Computed values

DD-PBE0 on HSE06 geometries run on Si, vacancy–aluminum complex (V_Si–Al_Si), charge -2, spin 1/2, about C2h symmetry, nucleus: Si with 4 Si at 2.35 to 2.36 Å, 3.97 Å from the atom with the most spin, mean of 4 alike (remark: the isotropic part lacks core polarization) finished: isotropic hyperfine interaction with the ²⁹Si nucleus = -6.90 MHz, ²⁹Si anisotropic hyperfine parameter b (with A∥ = a + 2b) = -2.10 MHz